First-principles data

HfZrO4 (Pc), S on O's site, on the O site with 2 Hf + 2 Zr neighbours at a mean 2.19 Å, net spin 1 μB at charge +5 and 0 μB at charge +4, in a metastable form at charge +4; DFT-r2SCAN (remark: it has rearranged away from the named sites; one charge is never the lowest (negative U); an unsure charge correction; one vibration describes it poorly; a lower structure may be missing; the host also self-traps holes; from an extrapolated curve; such barriers missed their lab check, and real ones can be far lower); classical h⁺ capture barrier (CCD curve crossing, q_initial = +4): 0.40 eV; hole capture barrier from Marcus theory (initial charge state +4): 0.28 eV
amorphous GaZnO_x (Ga/Zn = 5/1), O atom (neighbours Ga at 1.86 Å (which has 4 O), Ga at 1.90 Å (5 O), Ga at 2.13 Å (5 O), Zn at 2.15 Å (3 O); 3.45 Å from the defect) at an O vacancy (charge 0; the missing O was bonded to 2 Ga and 1 Zn; nearest metals Zn at 1.6 Å, Ga at 1.7 Å, Ga at 1.7 Å, Ga at 3.2 Å and Ga at 3.7 Å), broadened by 1 eV, energy scale aligned to the experimental peak of ZnO; r2SCAN with a full core hole (remark: not checked against measurements; a learned potential made the glass); oxygen K-edge photoabsorption cross section at peak 1 of 2: 1.20 Mb; absolute height of the 2nd of 2 peaks in the oxygen K-edge absorption spectrum: 0.86 Mb